Calculated properties

Ba₂RuFeO₆ (space group Fm3̄m), under uniaxial strain of -0.75% in the [111] direction by hybrid DFT (HSE06) -> calculated band gap 1.38 eV